DFT results

r²SCAN+rVV10 predicts that the (010) surface of In2AuSb3 [Imm2] (7.0 Å film) has a surface energy per unit area of 0.64 J/m^2.

r2SCAN predicts that a (010) slab of orthorhombic Ge1 Si3 [Imm2] (6.4 Å film, hydrogen-capped) has a calculated bandgap energy of 1.32 eV.

PBE predicts that a (11-20) slab of trigonal Al2 Ga1 P3 [P3m1] (3.9 Å film) has an average distance from each atom to its closest neighbor of 2.301 Å, a geometric slab thickness excluding atomic radii of 2.326 Å and a shortest interatomic distance d_min of 2.299 Å.

r2SCAN gives the (010) surface of YCN [C2/m] (5.6 Å film) a surface energy per unit area of 1.37 J/m^2.

PBEsol gives the Hg(Al) defect in trigonal Al1 As2 Ga1 [P3m1] (under -0.8% of biaxial strain in the (0001) plane, 1 in 9) a unit-cell edge length a of 3.979 Å, a c-axis lattice parameter of 6.686 Å, an average distance from the impurity site to the 4 nearest atoms of 2.582 Å and a relative change in volume per atom of 0.908 %.

PBE gives a (100) slab of t-ZrO2 (5.4 Å film) (remark: doubtful: it includes the strain energy of another functional's geometry) a surface energy per unit area of 1.58 J/m^2. As measured, ZrO2 (tetragonal, P42/nmc) has a mean surface energy of 0.9 J/m² (powder, nanostructure, surface enthalpy, nanocrystalline, area from XRD crystallite size, oxide melt solution calorimetry).

PBEsol predicts that lautite (CuAsS) [Pnma] has a mean density of states in a window of roughly ±0.4 eV centred on EF of 0.108 states/eV per atom.

PBEsol predicts that a (100) slab of monoclinic Ge1 Pd2 Si1 [P2_1] (9.8 Å film) has a vacuum work function of 4.59 eV.

PET-OMat-S (machine-learned potential) gives Hf2Ti2CN3 [R-3m] a bulk modulus K of 247 GPa.

r2SCAN predicts that tetragonal Ag1 Cl2 Cs2 F4 In1 [I4/mmm] has a volume per atom of 23.0 Å^3/atom.

PBEsol gives the (010) surface of orthorhombic PtSi [Pnma] (3.6 Å film) an average distance from each atom to its closest neighbor of 2.424 Å, a geometric slab thickness excluding atomic radii of 2.626 Å and a shortest interatomic distance d_min of 2.424 Å.

PBEsol predicts that orthorhombic O4 Si1 Sn1 [C222_1] has an E_f of -2.08 eV/atom.

PBEsol gives rhombohedral Ga1 O6 Sc3 [R-3] a formation energy referenced to the R-3 phases of Sc2O3 and Ga2O3 of 20.65 meV/atom.

PBE+rVV10L gives a (110) slab of zinc-blende SiGe (15.8 Å film, hydrogen-capped) (remark: doubtful: it includes the strain energy of another functional's geometry) an E_surf with the bulk solid and H2 molecules as reference states of 0.345 J/m^2.

PBEsol gives a (001) slab of cubic Co [Fd-3m] (7.5 Å film) a net magnetic moment μ of 1.73 μ_B/atom.

WC predicts that the Pd(Se)^0 defect (next to 3 Ta) in a sheet of Pd1 Se5 Ta2 (32-atom cell) (remark: doubtful) has a vacuum work function of 5.00 eV.